Task: estimate the r2SCAN result for GaCo5Mn6 (space group Cmmm).
Answer: formation enthalpy -0.19 eV atom⁻¹

Q: What does r2SCAN give for In6PdBa (space group P4/mmm)?
A: The λep⟨(ħω)²⟩ in r²SCAN, including any correction for spin–orbit coupling is 45 meV² and the Allen-Dynes logarithmic average frequency ωln (r2SCAN, any SOC correction included) is 8.7 meV.

Task: estimate the rev-vdW-DF2 result for HoSeF (space group Pnma).
Answer: highest Γ-point phonon frequency without LO–TO splitting 466 cm-1

Task: estimate the r2SCAN+U+rVV10 result for Mn2TlCl6 (space group P-31m).
Answer: magnetic moment 1.01 μB per atom

Task: estimate the HSE06 result for ZnLi6Cl8 (space group Fm-3m).
Answer: magnetic moment 0.00 μB per atom

Q: What does r2SCAN give for β-CdP2 (space group P43212)?
A: The rigidity modulus is 30 GPa and the Young's modulus is 78 GPa.

Task: estimate the Boltzmann equation in r2SCAN result for PdS2 (space group C2/c).
Answer: coherence fraction κC/(κP + κC) at 300 K from r2SCAN BTE calculations 0.34 %, κL,max/κL,min at 300 K (r2SCAN, BTE) 2.84, minimum principal component of κph(300 K) from the BTE at the r²SCAN level 9.69 W m⁻¹ K⁻¹, average frequency-normalised phonon linewidth at 300 K (Boltzmann transport, r2SCAN) 0.53 % and r²SCAN-calculated mean κph at 300 K 19.3 W m⁻¹ K⁻¹

Q: What does r2SCAN+rVV10 give for Ge2AsTe6 (22-1) (space group C2/c) (remark: perhaps lowered by a distortion)?
A: The surface energy σ is 0.25 J m-2.

Task: estimate the HSE06 result for Sc2Si2O7 (space group P-1).
Answer: calculated electronic band gap 5.83 eV

Task: estimate the HSE06, on the structure from r2SCAN+U, of the electrons alone, at long wavelengths result for Fe2P3O10 (space group P21/m).
Answer: refractive index anisotropy (Δn) 1.135 and refraction index 2.155

Q: What does r2SCAN give for CsIn5S8 (space group C2/m)?
A: The formation enthalpy is -0.90 eV atom⁻¹.

Q: What does r2SCAN give for In6Cs2Ge3Te14 (space group P-3m1)?
A: The calculated electronic band gap is 0.95 eV.

Q: What does HSE06 give for CuSeCN (space group R3m)?
A: The formation enthalpy is 0.22 eV atom⁻¹.

Q: What does r2SCAN+rVV10 give for GaAgTeS (space group Cc)?
A: The volume is 25.3 Å³/atom.

Q: What does r2SCAN give for Be2ZnSe3 (space group Cc)?
A: The calculated density is 4.69 g/cm^3, the E_hull (compound itself excluded from the hull) is 13 meV atom⁻¹ and the cohesion energy is 3.67 eV atom⁻¹.

Q: What does r2SCAN give for wurtzite-stannite HgCu2GeS4?
A: The λ (r2SCAN, 0.1 holes/atom) is 0.21, the ω_log (r2SCAN, 0.1 holes/atom) is 13.1 meV, the superconducting Tc from an anisotropic r2SCAN calculation at a hole concentration of 0.1 per atom is 0.0 K and the superconducting critical temperature Tc at a hole concentration of 0.1 per atom in r2SCAN is 0.0 K.